Calculated properties

r2SCAN gives TaNb5N6 in Cm an average N-site bond length (6 nearest neighbors) of 2.234 angstrom.
PBEsol predicts that Li2MnSiO4 in Fmm2 has an E_f of -2.30 eV atom⁻¹.
PBEsol gives Pb4GeSn3 in P2 (-1% uniaxial strain along [001]) a D(E) averaged from about 0.2 eV below to about 0.2 eV above EF of 0.173 states/eV per atom, a strain energy of 0.397 meV per atom and a uniaxial normal stress (compression negative) of -0.311 GPa.
GFN1-xTB (tight binding) predicts that In2GaN3 in Cm has a bulk modulus B of 84 GPa.
PBE gives HgFeAl4O8 in F-43m (remark: doubtful) a D(E) averaged from about 0.4 eV below to about 0.4 eV above EF of 0.203 states/eV per atom and a DOS spin polarization near EF of -97.70 %.
HSE06@PBE gives ferroelectric orthorhombic hafnium oxide a calculated band-gap energy of 6.30 eV. In the lab, HfO2 (monoclinic, P21/c) shows a band gap of 5.7 eV.
PBEsol predicts that YGaN₂ in P4/mmm has a bulk modulus B of 168 GPa.
LDA predicts that ordered MoSe₁.₅Te₀.₅ in P3m1 (+0.8% isotropic strain within the (0001) plane) has an average electron effective mass of 0.75 m_e.
r2SCAN predicts that In₆N₅P in Cm has an atomic volume of 17.1 Å^3/atom.
PET-OMat-S (machine-learned potential) gives barium aluminum tantalate (Ba₂AlTaO₆) in P4/mmm (+1% isotropic strain within the (100) plane) a strain energy of 2.249 meV per atom and an average in-plane normal stress (+ tensile, − compressive) of 2.654 GPa.
PBE predicts that SrSc2SnO6 in R32 has an average electron effective mass of 0.41 m_e.
PBE gives BVC₂ in R3m a unit-cell parameter a of 2.928 angstrom, a cell length c of 14.52 angstrom, a D_calc of 3.966 g/cc and an average nearest-neighbour interatomic distance of 1.741 angstrom.
HSE06@PBE gives vacancy-ordered double perovskite cesium tin(IV) iodide (-1% isotropic strain within the (110) plane) a calculated band-gap energy of 0.91 eV.
PBEsol gives a two-dimensional crystal of gallium telluride (GaTe) (in-plane uniaxial ε = +2%, ⊥ shortest lattice translation) a strain energy of 2.068 meV per atom and a σ2D (uniaxial, tensile positive) of 1.072 N/m.
PBE+D3(BJ) gives Bi2TeSe in P3m1 an atomic volume of 31.2 Å^3/atom.
r²SCAN+D3(BJ) predicts that Al4PAs3 in Pmm2 (+3% biaxial strain in the (001) plane, other dimensions held) has a hole conductivity effective mass (directional harmonic mean) of 0.290 m_e, a strain energy of 21.37 meV per atom and an average in-plane normal stress (+ tensile, − compressive) of 4.914 GPa.